* bond scission of adsorbed CH3CO that gives CH3C* and O* on molybdenum (111): r²SCAN+rVV10//rev-vdW-DF2 (remark: not checked against measurements) surface reaction energy ΔE, each adsorbate in its own cell -1.42 eV
* the reaction Ta(C2H5)Br4* → TaBr4* + C2H5* on Al-terminated Al3Ta(110): r²SCAN+rVV10//rev-vdW-DF2 (remark: this method puts whole depositions too far uphill) surface reaction energy ΔE, each adsorbate in its own cell -0.80 eV
* OH-covered Cu2O(100) (5.6 bridging OH per nm²), a model for native Cu oxide, reaction O-H* + Hf(NMe2)4 → O-Hf(NMe2)3* + HNMe2 (Hf(NMe2)4 = tetrakis(dimethylamido)hafnium) at a full inhibitor layer of bis(dimethylamino)dimethylsilane (bound by SiMe2(NMe2)2 + H* → SiC4H12N* + C2H7N; 1.4 per nm²), less one molecule per cell,, 1.43 nm² cell: HSE06-D3(BJ)//r²SCAN+rVV10 (remark: not checked against measurements; the separated products may be too high) ΔE, separated reactants → separated products -2.06 eV
* reaction H2* → 2 H* on Ni/Si-terminated NiSi(111) precovered with 5.2 H per nm², 1.16 nm² cell: rev-vdW-DF2 (remark: not checked against measurements; the layer rearranges into a higher form than its reference, and a lower one may exist; the search may have missed a lower arrangement of the layer) surface reaction energy ΔE, each adsorbate in its own cell 0.09 eV
* W(110) bearing 3.5 terrace F per nm², etch step *WF + *F → WF2(g) (the W is an adatom, and takes F from the terrace), 1.13 nm² cell: RPBE//r²SCAN+rVV10 (remark: not checked against measurements; its electronic state is in doubt) ΔEr for forming the separated products 5.14 eV, E_des of the gaseous product 5.27 eV, E_des of the product from its lowest-energy adsorbed state found 5.43 eV
* H2* dissociation to 2 H* on Rh(111) pre-covered with 7.0 Cl atoms/nm², 1.01 nm² cell: optB88-vdW//rev-vdW-DF2 (remark: not checked against measurements) surface reaction energy ΔE, each adsorbate in its own cell -0.31 eV
* breakup of surface-bound SiCl2I2 into surface-bound SiClI2 and Cl fragments on (021)-oriented, Si-terminated C49 TiSi2 (crystal axes chosen so that a < c < b): RPBE//rev-vdW-DF2 (remark: not checked against measurements; the surface itself rearranges; an adsorbate has partly split) surface reaction energy ΔE, each adsorbate in its own cell -0.63 eV
* reaction MoCp(NH)* + H* → Mo(NH)* + CpH* on Mo/N-terminated β-Mo2N(001): rev-vdW-DF2 (remark: this method puts whole depositions too far uphill; the program warned about an electronic state) surface reaction energy ΔE, each adsorbate in its own cell 1.12 eV
* reaction Ti(N(CH3)2)2* → Ti(N(CH3)2)* + N(CH3)2* on Si-terminated TiSi(210) (axes b < c < a): rev-vdW-DF2 (remark: this method puts whole depositions too far uphill) surface reaction energy ΔE, each adsorbate in its own cell 1.02 eV
* reaction Co(EtCp)2* → Co(EtCp)* + (EtCp)* on Si-terminated CoSi2(111): RPBE//rev-vdW-DF2 (remark: this method puts whole depositions too far uphill) surface reaction energy ΔE, each adsorbate in its own cell -0.64 eV
* surface reaction cyclo[CH2CH2CH2CHCH2CH2CHCH](ads) → cod(ads) + H(ads) on Ir(111), cod: 1,5-cyclooctadiene: RPBE//rev-vdW-DF2 (remark: not checked against measurements) surface reaction energy ΔE, each adsorbate in its own cell 0.00 eV
* hydroxylated α-cristobalite SiO2(101) with 4.9 single silanols per nm², etch step (*NH)2(*O)SiF + H(g) → (*NH)(*O)SiHF + *NH• (H• breaking the Si-N back bond, from the Si side; NH in place of two of the site's O neighbours), 1.63 nm² cell: RPBE//r²SCAN+rVV10 (remark: not checked against measurements; the product is barely a minimum) reaction energy referenced to the separated reactants 1.35 eV
* *SiH2Br2 → *SiHBr2 + *H on NbSi2(10-12) (Si-terminated): optB88-vdW//rev-vdW-DF2 (remark: not checked against measurements) surface reaction energy ΔE, each adsorbate in its own cell -0.43 eV
* dissociation of adsorbed CH3CNCH3 into adsorbed CH3CNCH2 and H on the Al/Ir-terminated IrAl(110) surface: RPBE//rev-vdW-DF2 (remark: not checked against measurements) surface reaction energy ΔE, each adsorbate in its own cell 0.60 eV
* clean AlN(000-1)-2×2 with Al adatoms, reaction In(CH3)3(g) → In(CH3)2* + CH3* (dissociative adsorption; In(CH3)2 goes to the N rest atom and CH3 to the Al adatom) at an adatom and the nearest rest atom (bare Al and bare N), 1.00 nm² cell: RPBE//r²SCAN+rVV10 (remark: not checked against measurements; other bonds change too) energy of reaction, from isolated reactants to product -3.61 eV
* Ti(C5H5)Cl3(ad) + Al(CH3)2(ad) → Ti(C5H5)Cl2(ad) + Al(CH3)2Cl(ad) on γ-TiAl(110) (Al-terminated): r²SCAN+rVV10//rev-vdW-DF2 (remark: this method puts whole depositions too far uphill; the energy of spin polarization is rev-vdW-DF2's; the slab's lower magnetic state isn't used) surface reaction energy ΔE, each adsorbate in its own cell -1.40 eV
* PF_ad → F_ad + P_ad on RhSi(011) (MnP-type, Si-terminated, axes b < a < c): RPBE//rev-vdW-DF2 (remark: not checked against measurements) surface reaction energy ΔE, each adsorbate in its own cell -1.23 eV
* OH-terminated amorphous Al2O3 (7.2 OH nm⁻²), reaction O-H* + PH2(tBu) → O-PH(tBu)* + H2 (PH2(tBu) = (tert-butyl)phosphine), 1.11 nm² cell: r²SCAN+rVV10 (remark: not checked against measurements; one patch of a glass that a learned potential made; the slab has a lower form) E(adsorbed products) − E(separated reactants) -0.55 eV, ΔE, separated reactants → separated products -0.48 eV, by-product desorption energy 0.06 eV
* reaction Cu(vtms)* → Cu* + vtms* on Al-terminated θ-CuAl2(001), vtms: vinyltrimethylsilane, SiC5H12: rev-vdW-DF2 (remark: this method puts whole depositions too far uphill; the surface itself rearranges) surface reaction energy ΔE, each adsorbate in its own cell -0.20 eV
* Mo(N(CH3)2)4* → Mo(N(CH3)2)3* + N(CH3)2* on the Si-terminated Mo3Si(110) surface: RPBE//rev-vdW-DF2 (remark: this method puts whole depositions too far uphill; an adsorbed state has a lower form, perhaps behind a barrier) surface reaction energy ΔE, each adsorbate in its own cell -1.55 eV
* amorphous HfO2 with 6.7 OH per nm², reaction O-H* + Ru(tmm)(CO)3 → O-Ru(CO)3(tmm·H)* (Ru(tmm)(CO)3 = tricarbonyl(trimethylenemethane)ruthenium) at a full inhibitor layer of ethanol (bound by EtOH + OH* → C2H5O* + H2O; 5.9 per nm²), less one molecule per cell,, 1.19 nm² cell: rev-vdW-DF2//r²SCAN+rVV10 (remark: not checked against measurements; one patch of a glass that a learned potential made) E(adsorbed products) − E(separated reactants) 1.49 eV
* reaction Ni(dmap)2* + O* → Ni(CH3N(CH3)CH2C(CH3)O)(dmap)* + OH* on Ni(111), dmap: 1-dimethylamino-2-propoxide: RPBE//rev-vdW-DF2 (remark: this method puts whole depositions too far uphill) surface reaction energy ΔE, each adsorbate in its own cell 0.53 eV
* Si(100)-(2×1) surface with every surface dimer terminated by one Cl per atom, etch step (*Si)GeCl3 → *SiCl + GeCl2(g) (GeCl2 leaving; once the site has reacted with 2 Cl2; Ge in place of the reacting Si atom), 1.18 nm² cell: rev-vdW-DF2//r²SCAN+rVV10 (remark: r2SCAN+rVV10 missed its lab check on desorption; includes the strain of a crowded layer) ΔEr for forming the separated products -0.60 eV, E_des of the gaseous product 0.32 eV
* pristine TiN(100), reaction [C5H7O2]* + Mo(C6H6)2 → [C5H7O2]Mo(C6H6)* + C6H6 at a full inhibitor layer of acetylacetone (enol) (bound by Hacac → C5H7O2* + ½ H2; 3.4 per nm²), 1.78 nm² cell: optB88-vdW//r²SCAN+rVV10 (remark: not checked against measurements; a structure isn't fully relaxed) E(adsorbed products) − E(separated reactants) 0.72 eV, ΔE, separated reactants → separated products 1.17 eV
* Hf2Si2O5N2 glass, reaction Hf-N + H2O → Hf-OH + H-N of one molecule with one Hf-N bond, at one 2.12 Å bond picked as typical, with the attacked Hf bonded to 3 O and 2 N, and the leaving N to 1 Si and 2 Hf at angles of 99° and 135° to the bond: rev-vdW-DF2 on r²SCAN+rVV10 geometries (remark: the same calculation in r2SCAN+rVV10 missed its lab check on reaction energies; a learned potential made the glass; other bonds change too; the search is unsure in glasses with a metal; the attacked bond doesn't fully break) reaction energy relative to the gas-phase molecule and the pristine glass (negative = exothermic) 0.37 eV
* β-Si3N4(0001) functionalized with 6.0 NH2 and 6.0 NH per square nanometer, reaction N-SiH2I* + NH2 → N-SiHI* + NH3 (hydrogen abstraction by a radical; following N-H* + SiH2I2 → N-SiH2I* + HI; the grafted Si is bonded to one NH of the surface), 1.50 nm² cell: HSE06-D3(BJ)//r²SCAN+rVV10 with a ωB97M-V cluster correction (remark: not checked against measurements) E(separated products) − E(separated reactants) -0.90 eV, ΔE_rxn from separated reactants to products still adsorbed on the surface -1.21 eV, gaseous product desorption energy 0.31 eV
* reaction CH2C(C)CH2* → CH2C(C)CH* + H* on Al-terminated RuAl(100) precovered with 1.9 tmm per nm², 1.07 nm² cell, tmm: trimethylenemethane: r²SCAN+rVV10//rev-vdW-DF2 (remark: not checked against measurements) surface reaction energy ΔE, each adsorbate in its own cell 1.59 eV
* decomposition of surface-bound SiH2OC(CH3)(CHC(CH3)(O)) to adsorbed acetylacetonate and adsorbed SiH2 on copper (111), acac: acetylacetonate: r²SCAN+rVV10//rev-vdW-DF2 (remark: not checked against measurements) surface reaction energy ΔE, each adsorbate in its own cell 0.46 eV
* amorphous TiO2 with 4.1 OH per nm², reaction Ru(tmm)(CO)3 → Ru(tmm)(CO)2* + CO (Ru(tmm)(CO)3 = tricarbonyl(trimethylenemethane)ruthenium) at a full inhibitor layer of butanethiol (bound by BuSH + OH* → C4H9S* + H2O; 2.7 per nm²), less one molecule per cell,, 1.46 nm² cell: HSE06-D3(BJ)//r²SCAN+rVV10 (remark: not checked against measurements; one patch of a glass that a learned potential made) E(adsorbed products) − E(separated reactants) 0.71 eV, ΔE, separated reactants → separated products 0.85 eV
* hydroxylated monoclinic ZrO2(-111) with 4.5 bridging OH nm⁻², reaction [C4H9S]* + HfCl4 → Cl* + [C4H9S]HfCl3 at a full inhibitor layer of butanethiol (bound by BuSH + OH* → C4H9S* + H2O; 3.0 per nm²), 1.33 nm² cell: r²SCAN+rVV10 (remark: not checked against measurements) ΔE, separated reactants → separated products 0.77 eV
* HCl_ads + O_ads -> OH_ads + Cl_ads on Al3Sc(111) (mixed Al/Sc-terminated): r²SCAN+rVV10//rev-vdW-DF2 (remark: not checked against measurements) surface reaction energy ΔE, each adsorbate in its own cell -0.75 eV
* reaction Ru(EtCp)2* + O* → Ru(cyclo[C(CHCH3)CHCHCHCH])(EtCp)* + OH* on Ru(10-11): r²SCAN+rVV10//rev-vdW-DF2 (remark: this method puts whole depositions too far uphill) surface reaction energy ΔE, each adsorbate in its own cell -2.60 eV